Simulation summary

r2SCAN+SOC predicts that a neutral Nb-site vacancy (V_Nb) in NbWMo2 (Fm-3m) (32-atom cell) has a DOS within ~0.4 eV of E_F of 0.606 states/eV per atom.